SrCoN [Pbcm]
functional: PBEsol
remark: the magnetic order is undecided
net magnetization: 0.00 μB per atom

beryllium zinc phosphide (Be₃Zn₃P₄) [Pm, monoclinic]
functional: AFQMC on cohesion (against r2SCAN)
cohesive energy correction ΔE_coh from AFQMC: -0.07 eV atom⁻¹

iron aluminum oxide (Fe₂₁Al₉O₄₀) [C2, monoclinic]
functional: r2SCAN+U
mean atomic volume: 10.3 Å³/atom

V3O4 [I41md], transition: Néel
functional: HSE06 fit to orders
Néel temperature in the mean-field approximation from a fit to HSE06 energies of magnetic configurations: 655 K
HSE06 Weiss constant from a fit to ordered spin states: -214 K
HSE06 spin-wave bandwidth from exchange constants fitted to magnetic orderings: 201 meV
spin-wave speed c from a spin model fitted to HSE06 energies of magnetic orderings: 10.4 km s⁻¹

Mg₂TiNbO₅N [P1, triclinic]
functional: AFQMC on cohesion (with the RPA's size correction)
AFQMC cohesive energy: 6.05 eV atom⁻¹
fraction of the cohesive energy due to electron correlation: 40 %

CrTc₂O₂F₇ [C2/c, monoclinic]
functional: r2SCAN+U
computed E_gap: 0.98 eV

manganese scandium nitride (MnSc₂N₃) [C2/m, monoclinic]
functional: the RPA on formation and cohesion (on r2SCAN's orbitals)
remark: from α-Mn
ACFDT-RPA formation energy: -1.50 eV atom⁻¹

yttrium aluminum sulfide (YAl₃S₆) [P2₁/c, monoclinic]
functional: r2SCAN+rVV10
ρ_calc: 3.28 g/cm3
energy above the convex hull of competing phases: 13 meV per atom
cohesive energy per atom: 4.95 eV atom⁻¹